{"compound": "Si substituting for Mo at the coincidence interface of tetragonal MoSi2(110) with bcc Ta(110)", "system": "one antisite atom per 1.06 nm², matched at 3:7 surface cells, rotated by 24.7°, Ta strained by 1.4% and -3.1%", "method": "r2SCAN meta-GGA", "remark": "this method missed its lab check; an idealized interface, with no sites tried inside the Ta; the conductor would break within itself first", "Rice-Wang change in the work of separation per antisite atom (negative if embrittling) (antisite atom on the MoSi2 fracture surface) [eV]": -1.42, "change in the work of separation per area (antisite atom on the MoSi2 fracture surface) [J/m²]": -0.21}